H-terminated Si(110) (apart from the reaction site), those unreacted Si-H bonds that were held in place (7 per cell) around the step SiHCl3(g) → SiHCl2* + Cl* (at two bonded surface atoms (bare Ge and bare Ge)), 1.3 nm² cell by finite-field PBEsol (remark: not checked against measurements; each bond is taken as a local mode) → summed IR stretch intensity (before the step, E ⊥ surface) 53 km/mol
amorphous In-Ga-Zn-O (In:Ga:Zn = 2:1:3), O atom (bonded to 2 In and 2 Zn; 2.79 Å from the defect) at an O vacancy holding one H (charge -1; as H on metal; the missing O was bonded to 2 In, 1 Ga and 1 Zn; nearest metals In at 2.0 Å, In at 2.2 Å, Zn at 2.5 Å, Ga at 3.0 Å and Zn at 3.1 Å) by HSE06 on r2SCAN geometries (remark: such values missed their lab check; a learned potential made the glass; metals trap two of the electrons, and in HSE06 such forms are almost never as stable as charge +1; the sign means little, as η is near 1) → ¹⁷O quadrupole coupling constant (C_Q) 2.11 MHz
loss of one F atom from adsorbed IrF6 to the Ir(211) surface, leaving IrF5* and F*, at a boron precoverage of 3.7 atoms per nm², 1.09 nm² cell by r2SCAN+rVV10//rev-vdW-DF2 (remark: the same calculation in rev-vdW-DF2 missed its lab check on clean surfaces' barriers; the clean surface was searched harder than the layer; the clean surface's value is doubtful; further bonds break past the saddle) → change in apparent activation energy relative to the clean surface, both measured from the gas phase -0.95 eV
amorphous In-Ga-Zn-O (In:Ga:Zn = 1:2:1), Zn atom (neighbours O at 1.94, 1.95, 2.02 and 2.05 Å; nearest metal Ga at 2.97 Å; 2.21 Å from the defect) at interstitial H (charge +1; as a hydroxyl; nearest metals Zn at 2.2 Å, Zn at 2.6 Å, Ga at 2.7 Å, Ga at 2.8 Å and In at 2.9 Å) by LAK on r2SCAN geometries (remark: such values missed their lab check; a learned potential made the glass) → ⁶⁷Zn C_Q 19.1 MHz, η (EFG) 0.64
monoclinic HfO2 (P21/c), S on O's site next to interstitial H, on the O site with 3 Hf neighbours at a mean 2.08 Å, net spin 1 μB at charge 0 and 0 μB at charge -1 by HSE06 (remark: one charge is never the lowest (negative U); such values missed their lab check) → Franck–Condon relaxation energy in charge state 0 after a vertical transition from charge state -1 1.49 eV, Huang–Rhys S of the final charge state 0 after a vertical transition at the geometry of charge state -1 50, energy of the effective phonon mode at charge 0, 1D configuration coordinate for the 0/-1 transition 26 meV, Franck–Condon relaxation energy in charge state -1 after a vertical transition from charge state 0 1.94 eV, Huang–Rhys S of the final charge state -1 after a vertical transition at the geometry of charge state 0 61, energy of the effective phonon mode at charge -1, 1D configuration coordinate for the 0/-1 transition 29 meV
alpha-quartz SiO2 (P3221), Zr on Si's site next to interstitial O, in its lowest form at each charge by DD-r2SCAN (remark: depends on the cell's size; not checked against measurements) → relaxation volume at charge -2, Fermi level at the top of the valence band 40.6 Å3, relaxation volume (charge state -2, electron reservoir at the CBM) -0.7 Å3, sensitivity of the defect formation energy to biaxial tensile strain in the (001) plane, charge state -2, electron chemical potential at the VBM -172 meV/%, strain derivative of the defect formation energy for uniaxial stress along [100] (tensile strain positive), charge state -2, EF at the VBM, minimum over defect orientations -160 meV/%, upper limit over orientations of the formation energy vs. tensile strain slope, uniaxial stress along [100], charge -2, Fermi energy at the valence band edge 25 meV/%
monoclinic zirconium(IV) oxide (P21/c), La_{Zr} defect, net spin 1 μB at charge 0 and 0 μB at charge -1 by HISS + one-dimensional multiphonon theory with HSE06 coupling (remark: the same atoms are lower as another defect; the host also self-traps holes; near or past the s-wave limit, so it only shows fast capture; such values missed their lab check badly, and real capture can be far faster) → direct non-radiative multiphonon capture cross-section for holes at 300 K, defect initially in charge state -1 1.1e-13 cm²
low-density non-crystalline InGaZnO4 (mass density 4.75 g/cm³), In atom (neighbours O at 2.09, 2.13, 2.18 and 2.24 Å; H at 1.79 Å; nearest metal Ga at 2.99 Å; 1.79 Å from the defect) at an O vacancy holding two H (charge 0; as two H on metals; the missing O was bonded to 2 In, 1 Ga and 1 Zn; nearest metals In at 2.0 Å, Ga at 2.3 Å, Zn at 2.6 Å, In at 2.6 Å and Zn at 3.5 Å) by HSE06 on r2SCAN geometries (remark: such values missed their lab check, which had only other elements; a learned potential made the glass; includes a lasting rearrangement of the glass) → ¹¹⁵In quadrupolar coupling constant C_Q -96 MHz, η (EFG) 0.89
wurtzite AlN (P63mc), B on Al's site next to interstitial N, charge -1, Cs symmetry, atom: the defect's N, with 1 B, 1 N and 3 Al as neighbours by r²SCAN → single-atom spring constant k_max along the stiffest direction with all other atoms clamped 45.8 eV/Å², self-force constant along the middle principal axis with the rest of the lattice frozen 29.5 eV/Å², on-site IFC (softest axis, other atoms fixed) 5.80 eV/Å²
amorphous Ga-Zn-O with Ga:Zn = 5:1, H atom (neighbours Ga at 1.69 Å (which has 3 O), Ga at 1.78 Å (4 O), Ga at 2.10 Å (3 O); nearest O at 2.46 and 2.48 Å) at an O vacancy holding one H (charge 0; as H on metal; the missing O was bonded to 3 Ga; nearest metals Ga at 1.6 Å, Ga at 1.7 Å, Ga at 2.3 Å, Ga at 3.3 Å and Ga at 3.4 Å) by LAK on r2SCAN geometries (remark: not checked against measurements; a learned potential made the glass; this form is never the stable one in HSE06) → ¹H Fermi contact hyperfine coupling 265 MHz, smallest-magnitude principal value of the ¹H hyperfine tensor 255 MHz, ¹H A-tensor principal value (middle by absolute value) 256 MHz, strongest principal hyperfine coupling to the hydrogen-1 nucleus 284 MHz
hafnium(IV) silicate (I41/amd), V_{O}-N_{O} associate, in its lowest form at each charge by DD-r2SCAN (remark: not checked against measurements) → relaxation volume at charge -1, Fermi level at the top of the valence band -0.5 Å3, relaxation volume (charge state -1, electron reservoir at the CBM) -4.4 Å3, sensitivity of the defect formation energy to biaxial tensile strain in the (001) plane, charge state -1, electron chemical potential at the VBM -5 meV/%, strain derivative of the defect formation energy for uniaxial stress along [100] (tensile strain positive), charge state -1, EF at the VBM, minimum over defect orientations -12 meV/%, upper limit over orientations of the formation energy vs. tensile strain slope, uniaxial stress along [100], charge -1, Fermi energy at the valence band edge 6 meV/%
clean rutile GeO2(110) slab, ordered monolayer of the thiol C18H38S (R-SH → RS* + H*, R = octadecyl, H* on a surface anion) by optB88-vdW on rev-vdW-DF2 geometries (remark: not checked against measurements; sensitive to the slab's thickness; a small difference, which magnifies errors; at one density or more, not every molecule is bonded to the surface; at one density or more, protons moved, so the layer isn't quite the equation's product) → reaction energy ΔEr per molecule inserted into the monolayer (from 3.74 to 4.20 molecules/nm², negative if downhill) -1.8 eV